First-principles data

Q: What does r2SCAN with half a core hole give for an O atom (of a hydroxyl; neighbours Ga at 2.02 Å (which has 5 O), In at 2.06 Å (5 O); H at 0.981 Å; 0.98 Å from the defect) at interstitial H (charge +1; as a hydroxyl; nearest metals Ga at 2.5 Å, Ga at 2.6 Å, Zn at 2.6 Å, In at 2.7 Å and Ga at 2.9 Å) in amorphous InGaZnO4 of low density (5.24 g/cm³) (1 eV broadening, energy scale calibrated to ZnO's measured peak) (remark: such values missed their lab check; a learned potential made the glass)?
A: The O K-edge absorption onset at a cross section of 0.25 Mb is 532.71 eV, the O K-edge XAS intensity-weighted average energy (IWAE, 528–548 eV) is 540.41 eV, the O K-edge NEXAFS peak position (1st of 2) is 534.3 eV and the energy position of oxygen K-edge XANES peak 2 of 2 is 541.0 eV.